rhombohedral Na4 P2 Sr1 (R-3m) by LAK -> formation energy -0.64 eV per atom